DFT results

1. NaLaCd₄P₄ (P2/m): SevenNet-0 (machine-learned potential) cell volume per atom 23.3 Å³/atom
2. CsCl-type RbI(110) surface (Pm3̄m), 12.3 Å thick film: PBEsol+D3 ionization energy 4.76 eV [experimental value: RbI (Fm-3m): ionisation energy = 7.12 eV (photoelectric threshold)]
3. Pb₅S₃Te₂(112̄0) surface (R3̄m), 4.3 Å thick film: LDA (remark: doubtful: it includes the strain energy of another functional's geometry) surface energy per unit area 0.33 J/m2
4. PbBr₂ (Pnma), two-dimensional crystal, layer count 2: rev-vdW-DF2 (remark: doubtful) directional harmonic mean hole mass ⟨1/m_h*⟩⁻¹ 1.311 m_e
5. Sb₂S₃ (Pnma), two-dimensional crystal, 1-layer slab: PBE+D3(BJ) EA 4.20 eV
6. NbMoCN (P3m1), Hf substitutional on Nb (Hf_Nb), 1 out of 9: PBEsol density of states N(E) averaged over approximately E_F ± 0.4 eV 0.362 states/eV per atom
7. IrSi2 (Fm-3m), (111) surface, 13.1 Å film: PBEsol WF 4.97 eV
8. Hf2ZrSnSe8, sheet: r²SCAN (remark: doubtful: it includes the strain energy of another functional's geometry) E_mix (reference: HfZrSe₄ and HfSnSe₄ sheets of the same type) 13.93 meV per atom